DFT results

Formula & Case & Functional & Remark & Quadrupole coupling C_Q of ¹⁷O [MHz] \\
\hline
low-density amorphous structure of InGaZnO4 at 5.53 grams per cubic centimetre & O atom (bonded to 2 In and 1 Ga; 2.73 Å from the defect) at an O vacancy (charge +2; the missing O was bonded to 2 In and 1 Ga; nearest metals In at 2.2 Å, Ga at 2.3 Å, In at 2.4 Å, In at 3.3 Å and Ga at 3.6 Å) & LAK on r2SCAN geometries & such values missed their lab check; a learned potential made the glass & 4.65 \\